Calculated properties

According to r2SCAN+rVV10, the ligand transfer F* + SiCl4 → Cl* + SiFCl3, which hands Cl to a top Zr atom (originally bonded to 5 F and 3 O; already with 1 Cl in place of as many F) on fluorinated monoclinic ZrO2(-111) surface at a F coverage of 18.0 nm⁻² (A = 1.33 nm² per surface cell) (remark: the starting surface has a lower form; the surface is metastable, as it has a lower form) has a Bader charge on the reacting F atom in the transition state of -0.82 e, a Bader charge on the reacting Si atom in the transition state of 3.03 e and a Bader charge on the reacting Cl atom in the transition state of -0.68 e. According to ωB97M-V//r2SCAN+rVV10, NH2 adsorbed on GaN(10-10), with one NH2 on each top Ga and one H on each top N (molecular adsorption, coverage 1.01 nm⁻²) (remark: not checked against measurements) has a ΔE_ads (negative means binding) of -0.34 eV. According to r2SCAN, a free-standing 1.12 nm thick (101) film of CuAl2 [I4/mcm] (18 atomic layers, both faces Al-terminated and cut 0.34 Å above the next Cu layer, with 4.3 O atoms/nm² adsorbed in an ordered layer on the top face, 300 K, current along [1-1-1], by projection on atomic spheres) has a fraction of the ballistic conductance carried by layer 12 from the top (Al) of 3.9 %, a fraction of the ballistic conductance carried by layer 13 from the top (Al) of 3.6 %, a fraction of the ballistic conductance carried by layer 14 from the top (Cu) of 8.9 %, a fraction of the ballistic conductance carried by layer 15 from the top (Al) of 3.1 %, a fraction of the ballistic conductance carried by layer 16 from the top (Al) of 3.6 % and a fraction of the ballistic conductance carried by layer 17 from the top (Cu) of 8.8 %. At the binary-encounter-Bethe (BEB) theory on G0W0 levels//ωB97X-D3(BJ) level, gaseous CHBr (name: bromomethylene) (remark: not checked against measurements; a ground state's spin is unsure) shows a total ionization cross section at an incident electron energy of 70 eV of 6.63 Å², a total ionization cross section at an incident electron energy of 100 eV of 6.27 Å², a total ionization cross section at an incident electron energy of 200 eV of 4.77 Å², a total ionization cross section at an incident electron energy of 500 eV of 2.70 Å² and a total ionization cross section at an incident electron energy of 1000 eV of 1.61 Å². According to r2SCAN on HSE06 geometries, the sulfur-vacancy pair (S_{O}–Vac_{O}) in OZn (charge +1, spin 1/2, about Cs symmetry, nucleus: O with 4 Zn at 1.93 to 2.00 Å, 3.71 Å from the atom with the most spin, mean of 2 alike) (remark: this charge is never the stable one; in a test radical the isotropic part was over 25% off the all-electron value) has a Fermi contact hyperfine coupling a_iso of ¹⁷O of -12.0 MHz and a ¹⁷O dipolar hyperfine coupling T (A∥ = a_iso + 2T) of -3.64 MHz. According to HSE06, the boron-germanium pair (B_{C}–Ge_{Si}) in 4H-CSi (ground-state configuration in each charge state) (remark: not checked against measurements) has a formation energy change ΔE_form of the defect in charge state 0 for a -1.5% hydrostatic change in cell volume of 165 meV, a formation energy change ΔE_form of the defect in charge state 0 for a +1.5% hydrostatic change in cell volume of -162 meV, an E_form(ε_biax = -2%) − E_form(ε_biax = 0), (001) plane, q = 0 of 301 meV, an E_form(ε_biax = +2%) − E_form(ε_biax = 0), (001) plane, q = 0 of -367 meV, a strain-induced shift in formation energy for the lowest-energy defect orientation, uniaxial stress along [100], -1% strain, q = 0 of -5 meV and a strain-induced shift in formation energy for the lowest-energy defect orientation, uniaxial stress along [100], +1% strain, q = 0 of -114 meV. At the r2SCAN with HSE06 band edges level, Ca on Zn's site in zinc-blende ZnSe [F-43m] (in the growth that favours it most, with chemical potentials relative to the elements of -2.92 eV for Ca and 0 eV for Zn) (remark: not checked against measurements) shows a defect formation energy at the valence band maximum (q = 0) of 1.31 eV and an E_form (EF at midgap) of 1.31 eV. At the HSE06 level, silver replacing indium (Ag_{In}) in InSb (remark: a further charge may be stable; a charge may not be stable; this method missed its lab check) shows a q_min (lowest stable charge state) of -2 e. At the HSE06-D3(BJ)//r2SCAN+rVV10 level, the etch step H(g) → H (on the site's neighbour Si), with the surface's Si-Si parted (the first reaction of H• near the Si-Si chain bond of (*Si)(*SiH)2SiH) on Si(110), with one H on each top Si atom (1.25 nm² cell) (remark: not checked against measurements) shows a ΔE (separated reactants → product) of -0.87 eV. According to LAK on r2SCAN geometries, an H on metal at an O vacancy holding one H (charge -1; with two electrons trapped on metals) in amorphous In-Ga-Zn oxide (In:Ga:Zn = 4:1:1) (remark: such values missed their lab check, which had only other elements; a learned potential made the glass; most sites may ionize in a larger cell; some sites aren't minima in HSE06; some sites include a lasting rearrangement of the glass; most sites are probably less stable than at charge +1) has a ²H C_Q magnitude (mean of 23 sites) of 0.062 MHz, a min. absolute ²H QCC (C_Q, 23 sites) of 0.029 MHz, a ²H C_Q magnitude (max. of 23 sites) of 0.099 MHz, a SD (1σ) of abs(C_Q) for ²H over 23 sites of 0.018 MHz, a mean ²H abs(C_Q), 3 sites bonded to 1 In of 0.064 MHz and a mean ²H abs(C_Q), 6 sites bonded to 2 In of 0.063 MHz. According to PBE0-D3(BJ) on r2SCAN+rVV10 geometries, the reaction Ti-O + HCl → Ti-Cl + H-O of one molecule with one Ti-O bond in amorphous TiO2 (at one 1.92 Å bond picked for a low transition state, with the attacked Ti bonded to 5 O, and the leaving O to 3 Ti at angles of 101° and 131° to the bond) (remark: barely checked against measurements; a learned potential made the glass; probably about 0.2 eV too low, to judge by coupled cluster on molecules; the search is unsure in glasses with a metal; next to no barrier is left with zero-point energy; the attacked bond doesn't fully break) has an ETS − E(lowest state of the molecule beside the bond) of 0.05 eV. According to HSE06, nitrogen substituting for oxygen together with added fluorine near the amorphous Al2O3/amorphous InGaZnO4 interface (6.5 Å from interface 1 on the amorphous InGaZnO4 side) (remark: one site in one model; one charge is only metastable; the glass itself may hold the carrier; includes a wider rearrangement of the stack; its depth differs with its charge; this method missed its lab check) has a thermodynamic charge-state transition energy (0/-1) measured from the valence band top of amorphous InGaZnO4 of 3.32 eV. At the r2SCAN+rVV10 level, the reaction Ga(CH3)3(g) → Ga(CH3)2* + CH3* (dissociative adsorption; Ga(CH3)2 goes to the N atom and CH3 to the In atom) at two top atoms that face each other across a trough (bare In and bare N) on clean InN(10-10) (1.61 nm² cell) shows a d(Ga–N) at the TS (bond formed) of 2.03 angstrom, a d(C–In) at the TS (bond formed) of 2.78 angstrom, a d(Ga–C) at the TS (bond cleaved) of 2.09 angstrom and a lower limit of the transition-state imaginary frequency of 36 cm⁻¹. At the r2SCAN+rVV10 level, wurtzite GaN with 6.25% Zn and 2.08% W on the cation sublattice (zero stress, single Ga44Zn3WN48 SQS, homogeneous polarization switching via the nonpolar h-BN-like phase) shows a transition-state volume per cation of 22.35 Å^3, a (c/a)_TS of 1.426 and a theoretical Eg (at the transition state) of 1.70 eV. According to PBEsol (partly with r2SCAN force constants) + T-matrix and Boltzmann transport, platinum replacing gallium (Pt_{Ga}) in AsGa (charge +1, defect conc. 1E20 cm-3, w/o free-carrier scattering) (remark: the same calculation in r2SCAN missed its lab check on dopants that give free carriers; the defect's scattering is probably a little low; rough, as its electronic state depends on the k-points; the force constants are rough; sensitive to a small gap between the defect's levels) has a ⟨τph-def⁻¹⟩ at 0.5 THz of 0.96 ns⁻¹, a ⟨τph-def⁻¹⟩ at 1 THz of 91 ns⁻¹, a ⟨τph-def⁻¹⟩ at 1.5 THz of 96 ns⁻¹, a ⟨τph-def⁻¹⟩ at 2 THz of 75 ns⁻¹, a ⟨τph-def⁻¹⟩ at 3 THz of 54 ns⁻¹ and a ⟨τph-def⁻¹⟩ at 4 THz of 68 ns⁻¹. At the HSE06 on r2SCAN geometries level, an O atom (bonded to 1 In and 2 Zn; 2.81 Å from the defect) at an O vacancy holding two H (charge +2; as one H on metal and a hydroxyl; the missing O was bonded to 2 In and 1 Zn; nearest metals In at 1.8 Å, Zn at 2.5 Å, Zn at 2.7 Å, In at 2.8 Å and Zn at 3.2 Å) in amorphous In-Ga-Zn oxide (In:Ga:Zn = 2:1:2) (remark: such values missed their lab check; a learned potential made the glass; the structure isn't a minimum in HSE06; includes a lasting rearrangement of the glass) shows an oxygen-17 quadrupolar coupling C_Q of 5.64 MHz. At the r2SCAN level, a Ga atom (bonded to 5 O; 3.12 Å from the defect) at interstitial H (charge -1; as a hydroxyl; nearest metals Zn at 2.4 Å, Ga at 2.5 Å, Zn at 2.6 Å, Ga at 2.6 Å and In at 3.1 Å) in amorphous 1:4:1 indium-gallium-zinc oxide (remark: such values missed their lab check; a learned potential made the glass; metals trap two of the electrons, and in HSE06 such forms are almost never as stable as charge +1; includes a lasting rearrangement of the glass) shows a ⁷¹Ga quadrupole coupling constant (C_Q) of -13.0 MHz and an EFG asymmetry parameter η of 0.87. According to RPBE on rescaled r2SCAN geometries, the Mn_Ru-H_i pair in Ru [P6_3/mmc] (1.91 Å pair in a 96-site cell, 4 host atoms common to both first shells, H–Ru coordination number 5) (remark: not checked against measurements; the functionals find different magnetic states) has a pair binding energy (positive when binding is favorable) of 0.092 eV. According to DD-RSH-CAM, beryllium replacing magnesium (Be_{Mg}) in ordered Mg0.5Zn0.5Se [P-4m2] (atomically ordered alloy) has a d_min(Be–Se), q = +2 of 2.17 angstrom and a displacement of Be from the lattice site in charge state +2 of 0.26 angstrom. According to r2SCAN on HSE06 geometries, the beryllium-fluorine pair (Be_{Ga}–F_{O}) in β-Ga2O3 [C2/m] (charge +1, spin 1/2, on the Ga site with 4 O at a mean 1.84 Å and the O site with 3 Ga at a mean 1.91 Å, about C1 symmetry, nucleus: O with 1 Be at 1.74 Å and 2 Ga at 1.93 to 2.13 Å, with the most spin) (remark: in a test radical the isotropic part was over 25% off the all-electron value) has a Fermi contact hyperfine coupling a_iso of ¹⁷O of -98.5 MHz and a ¹⁷O dipolar hyperfine coupling T (A∥ = a_iso + 2T) of -104 MHz. According to PBEsol, the band of the symmetric C-H stretch of CH2 bonded to two C (mixed with the C-H stretch of CH2 bonded to two C; one mode per cell) at the reacting site after the step O-H* + Ir(MeCp)(chd) → O-Ir(chd)* + MeCpH (chd = 1,3-cyclohexadiene) on α-cristobalite SiO2(101) with 4.9 single silanols per nm² (1.6 nm² cell) (remark: not checked against measurements; the product may have lower forms; rough, from few k-points) has an IIR per cell (in-plane, x + y) of 16 km/mol. At the rev-vdW-DF2 level, Si2H6 on Si-terminated TaSi2(10-12) with 7.9 preadsorbed CH3O per nm² (lateral cell area: 1.53 nm²) (remark: the surface itself rearranges; the layer rearranges into a lower form than its reference; an adsorbed state may be short-lived; it may split as it lands; the layer has a lower arrangement that the search missed; the search may have missed a lower arrangement of the layer; may include a further rebuilding of the surface) shows a max. Si-H bond length (adsorbate) of 1.50 angstrom and an intramolecular Si–Si bond length of the adsorbed species of 2.35 angstrom. According to PBEsol, the surface step with line direction [0001] on the (10-10) plane of Co [P6_3/mmc] ((3-1-20) vicinal slab, no reconstruction, step height 1 layer, terrace width 6.1 Å, short first interlayer spacing on the terrace, lowest-energy step-edge termination (PBEsol), minimum coordination number 7 at Co) (remark: such dipoles came out smaller than the few measured ones) has a step dipole moment per repeat unit (positive when it reduces the work function) of 0.179 D. According to HISS + transition-state theory with a kT/h prefactor, a regular Si-N bond near the interface of nitrided SiO2 on the polar faces of 4H-SiC (1.6 Å into the amorphous SiO2 from interface 1, the Si face, (0001), of 4H-SiC against nitrided SiO2, total charge 0, reaction: Si-N + H2O → Si-OH + H-N) (remark: one path at one site in one model; may include a change elsewhere in the stack; not checked against measurements) has an order of magnitude, log10(k/s⁻¹), of the forward rate with zero-point vibrational energy correction at 125 °C of -2.9, an order of magnitude, log10(k/s⁻¹), of the forward rate with zero-point vibrational energy correction at 400 °C of 3.8, a base-10 logarithm of the reverse rate constant (s⁻¹) including zero-point energy at 125 °C of 0.6 and a base-10 logarithm of the reverse rate constant (s⁻¹) including zero-point energy at 400 °C of 5.8. At the LC-ωPBE-D3(BJ)/SMD//B3LYP-D4 level, the solution-phase reaction H2O + Hf(OH)3(NH2) → NH3 + Hf(OH)4 (solvent: water) (1 M undissociated species in pure water, implicit solvent only) (remark: checked against only a few measurements) shows a G(products) − G(reactants) at 25 °C of -71.9 kJ mol⁻¹. At the HSE06 level, oxygen interstitial near the heterointerface of an amorphous HfO2 film on amorphous InGaZnO4 (amorphous InGaZnO4 layer, 4.5 Å away from interface 2, bonded to 2 oxygen when the charge is +2, and to 1 indium and 2 zinc when it is -2) (remark: one site in one model; the defect moves or rebonds away from this site; its depth differs with its charge) shows a net spin moment, q = -2 of 0.00 Bohr magnetons, a shortest bond length of the O atom, to Zn, charge state -2 of 1.877 angstrom and an IAO partial charge on O (charge state -2) of -1.16 e. According to PBE0-D3(BJ)//ωB97X-D3(BJ), the homogeneous gas-phase protolytic reaction between SiBr2(OCH3)2 and CH3OH producing SiBr(OCH3)3 and HBr (remark: the same calculation in ωB97M-V missed its lab check on activation energies) has an activation enthalpy ΔH‡ at 298 K for the singlet pathway from isolated reactants of 42.5 kJ mol⁻¹. At the RPBE level, In_n (n = 4) on O-precovered Mo(110) (½ ML O in threefold hollows, 2×1 periodicity) (non-reacted adsorption configuration) (remark: the same calculation in r2SCAN+rVV10 missed its lab check) shows a heaped or upright minus flat-lying energy difference of 0.37 eV. At the r2SCAN+rVV10 level, Mg-doped layered hexagonal BeO (16.7% of cation sites, layers held flat) (cell and ions relaxed to zero stress, single Be40Mg8O48 SQS cell) (remark: the same calculation in HSE06 missed its lab check) shows a theoretical Eg (counting any defect levels) of 5.96 eV. According to LAK on r2SCAN geometries, an In atom (bonded to 5 O and 1 H; to 5 O without the defect; 2.16 Å from the defect) at interstitial H (charge -1; as H on metal; nearest metals In at 1.9 Å, Zn at 2.0 Å, In at 2.2 Å, In at 3.0 Å and In at 3.4 Å) in amorphous ternary oxide containing indium and zinc in a mole ratio of 1 to 1 (remark: such values missed their lab check, which had only other elements; a learned potential made the glass; usually not the lowest form at this charge; includes a lasting rearrangement of the glass) has a ¹¹⁵In nuclear quadrupole coupling constant (C_Q) of -188 MHz. According to r2SCAN on HSE06 geometries, Os on Ti's site in tetragonal SrTiO3 [I4/mcm] (charge -1, spin 1/2, about C4h symmetry, nucleus: Os with 6 O at 1.99 to 2.02 Å, part of the defect and with the most spin) (remark: transition-metal guests' couplings missed their lab check; some of the distortion may be the host's own; the orbital term is left out, and may be large; the isotropic part lacks core polarization; in a test radical the isotropic part was over 25% off the all-electron value) has a b(¹⁸⁹Os) (with A∥ = a + 2b) of -61.8 MHz. According to optB86b-vdW on r2SCAN geometries, dissolved Fe in HfN [Fm-3m] (rich limits set by the pure elements or spontaneous vacancies, ignoring other compounds) (remark: not checked against measurements) has an equilibrium Ea for interstitial diffusion from the ground-state site, Hf-rich of 4.53 eV and an equilibrium Ea for interstitial diffusion from the ground-state site, N-rich of 5.86 eV.